Simulation summary

Formula; Symmetry; Functional; K0 [GPa]
AgCuIn2S4; I-42m; N12; 66